Simulation summary

monoclinic SrZrPdTe3 [P2_1/m, #11]; PET-OMAD-S+D3(BJ) (machine-learned potential); minimum optical phonon frequency ω_min at the Γ point (imaginary modes negative): 46.59 cm-1